DFT results

AgFeZr2F11 (space group C2/m), Lu substituting for Zr, 1 in 4; r2SCAN+rVV10; total magnetization of the cell 9 μ_B; highest spin magnetic moment among all atomic sites 3.952 μ_B
trigonal RbCaVCl₆ (space group #149), neutral Clᵢ, supercell of 27 atoms; TM; total magnetization of the cell 5 μ_B; highest spin magnetic moment among all atomic sites 1.574 μ_B
stannite Cu₂CdGeTe₄, Ni_Cu, site fraction 1/8; DFT (r2SCAN) (remark: doubtful); total magnetization of the cell 0.407 μ_B; highest spin magnetic moment among all atomic sites 0.369 μ_B
K3Ta2FeO9 (space group P-3m1), neutral K vacancy (site 1 of 2), 30-atom cell; DFT (r2SCAN); total magnetization of the cell 7 μ_B; highest spin magnetic moment among all atomic sites 2.299 μ_B